First-principles data

- rhombohedral AlGa2InO6 (space group R3, No. 146), neutral Al antisite on the In site (AlIn), supercell size: 40 atoms, reference: pure elements: PBEsol (remark: doubtful: it includes the strain energy of another functional's geometry) E_form -3.29 eV